Simulation summary

## Si3C2 [Imm2, #44], at 5 gigapascals
GFN1-xTB (tight binding) results
DOS within ~0.2 eV of EF: 0.199 states/eV per atom